Simulation summary

[PBEsol] W4 Zr5 [I4/mmm], at the lattice parameters of Nb5W4: density of states within about 0.2 eV of the Fermi level = 1.249 states/eV per atom
[r2SCAN] Cu2 Ga1 Sc2 [P4/mbm], uniaxial [110] strain of +2.4%, laterally clamped (remark: doubtful): density of states within about 0.2 eV of the Fermi level = 0.683 states/eV per atom, energy relative to the unstrained cell = 4.477 meV/atom
[rev-vdW-DF2] Mo1 S2 Se2 Ta1 [P-6m2], biaxially strained by +1.6% in the (0001) plane, cell otherwise fixed: density of states within about 0.2 eV of the Fermi level = 0.500 states/eV per atom, energy relative to the unstrained cell = 6.924 meV/atom, mean in-plane stress, positive in tension = 3.532 GPa
[vdW-DF3-opt2] Rh1 Ti2 [I4/mmm], at a pressure of 7.5 GPa: density of states within about 0.2 eV of the Fermi level = 0.447 states/eV per atom, mean Fermi velocity = 4.370 10⁵ m/s
[PBEsol] rock-salt LaP [Fm-3m]: density of states within about 0.2 eV of the Fermi level = 0.129 states/eV per atom
[r2SCAN] Co1 Pt2 [I4/mmm], biaxially strained by +2% in the (001) plane, cell otherwise fixed: density of states within about 0.2 eV of the Fermi level = 0.689 states/eV per atom, mean Fermi velocity = 5.193 10⁵ m/s, spin polarisation near the Fermi level = -49.54 %, largest spin moment on one atom = 2.234 μB
[revTPSS] As2 Ga4 N1 P1 [R3m], at a pressure of 7.5 GPa: density of states within about 0.2 eV of the Fermi level = 0.059 states/eV per atom
[optB88-vdW] Ga2 Ge2 Te5 [P-3m1]: density of states within about 0.2 eV of the Fermi level = 0.346 states/eV per atom
[HSE03] Fe4 Ga3 Zn1 [R-3m]: density of states within about 0.2 eV of the Fermi level = 0.329 states/eV per atom, spin polarisation near the Fermi level = -41.82 %, largest spin moment on one atom = 2.946 μB
[HSE06] Ag3 Ge1 La3 Si2 [P-62m], at the lattice parameters of Gd3Ag3Si2Ge: density of states within about 0.2 eV of the Fermi level = 0.115 states/eV per atom
[HISS] Ga2 Pt4 Sc1 Ta1 [P-6m2], at the lattice parameters of ScTaNi4Ga2: density of states within about 0.2 eV of the Fermi level = 0.262 states/eV per atom
[PBEsol] Ir5CuAl4 [P4/mmm], -1.5% biaxial strain in the (001) plane: density of states within about 0.2 eV of the Fermi level = 0.294 states/eV per atom, energy relative to the unstrained cell = 7.879 meV/atom, mean in-plane stress, positive in tension = -6.231 GPa
[r2SCAN] Ag1 Ga4 Pd1 Ti2 [Amm2]: density of states within about 0.2 eV of the Fermi level = 0.636 states/eV per atom
[LDA] YTaPb [P4/nmm], on the lattice of YTaGe: density of states within about 0.2 eV of the Fermi level = 0.865 states/eV per atom
[PBEsol+SOC] PtIr3Al4 [Im-3m]: density of states within about 0.2 eV of the Fermi level = 0.539 states/eV per atom
[optB88-vdW] Se [C2/m], at a pressure of 6 GPa (remark: doubtful): density of states within about 0.2 eV of the Fermi level = 0.599 states/eV per atom
[GAM] As2 B2 N1 Sb1 [Imm2]: density of states within about 0.2 eV of the Fermi level = 0.275 states/eV per atom
[PBEsol] Co1 Ru7 [Fm-3m], under biaxial strain of +0.8% in the (001) plane: density of states within about 0.2 eV of the Fermi level = 1.068 states/eV per atom, energy relative to the unstrained cell = 2.894 meV/atom, mean in-plane stress, positive in tension = 4.312 GPa
[r2SCAN+SOC] Cu2 Ge1 Sb2 Si1 Ti2 [P-4m2], at the lattice parameters of Zr2Cu2GeSiSb2: density of states within about 0.2 eV of the Fermi level = 0.315 states/eV per atom
[HSE06] Cr6 Ni1 Pt1 [Pm-3]: density of states within about 0.2 eV of the Fermi level = 0.745 states/eV per atom
[revTPSS] VNbC2 [P-6m2], at 5 GPa: density of states within about 0.2 eV of the Fermi level = 0.516 states/eV per atom, mean Fermi velocity = 3.891 10⁵ m/s
[PBEsol] Co4PtPd2Ni3 [P4mm], at 15 GPa: density of states within about 0.2 eV of the Fermi level = 1.250 states/eV per atom, spin polarisation near the Fermi level = -68.58 %, largest spin moment on one atom = 1.806 μB
[r2SCAN] Cu1 O2 Zn1 [P3m1], uniaxially strained by +2% along [1-100]: density of states within about 0.2 eV of the Fermi level = 0.693 states/eV per atom, mean Fermi velocity = 2.140 10⁵ m/s, energy relative to the unstrained cell = 1.385 meV/atom, uniaxial stress, positive in tension = 1.950 GPa
[WC] Ag4Cd4Bi [I4/mmm]: density of states within about 0.2 eV of the Fermi level = 0.288 states/eV per atom
[r2SCAN] Ag3 Ga1 [P6_3/mmc]: density of states within about 0.2 eV of the Fermi level = 0.282 states/eV per atom
[PBEsol+SOC] Fe2AgGa3 [P4/mmm]: density of states within about 0.2 eV of the Fermi level = 0.798 states/eV per atom, largest spin moment on one atom = 0.427 μB, largest orbital moment on one atom, in size = 0.015 μB
[r2SCAN] N5 Sc4 Zr1 [I4/m], under biaxial strain of +1% in the (100) plane: density of states within about 0.2 eV of the Fermi level = 0.145 states/eV per atom, energy relative to the unstrained cell = 3.555 meV/atom, mean in-plane stress, positive in tension = 4.844 GPa
[MS-B86bl] Ba2PtPdGe4 [Amm2]: density of states within about 0.2 eV of the Fermi level = 0.349 states/eV per atom
[r2SCAN] MgZn8 [I4/mmm]: density of states within about 0.2 eV of the Fermi level = 0.283 states/eV per atom
[HSE12s] S1 Zr2 [P6_3/mmc], at a pressure of 5 GPa: density of states within about 0.2 eV of the Fermi level = 0.317 states/eV per atom
[r2SCAN] Mg1 Pd2 Ta1 [Cmmm], at the lattice parameters of MgZrPd2: density of states within about 0.2 eV of the Fermi level = 0.705 states/eV per atom
[PBEsol] C1 Ge1 Si4 Sn2 [Pm], at a pressure of 4.5 GPa: density of states within about 0.2 eV of the Fermi level = 0.137 states/eV per atom